DFT results

Cu2Sb-type MnAlGe (space group P4/nmm), (100) surface, 9.6 Å film by PBEsol -> surface energy γ 1.66 J/m²
alpha-gallium(III) oxide, (0001) surface, 4.5 Å slab by PBE (remark: doubtful: it includes the strain energy of another functional's geometry) -> surface energy γ 1.57 J/m²
HZO (space group #59), (0 1 0) surface, 7.1 Å slab by PET-OMat-S (machine-learned potential) -> surface energy γ 0.94 J/m²
α-aluminum, (0 0 1) surface, 16.1 Å slab by r²SCAN -> surface energy γ 1.14 J/m² [expt.: Al (Fm-3m): mean surface energy 0.98 J/m² (solid-vapor surface)]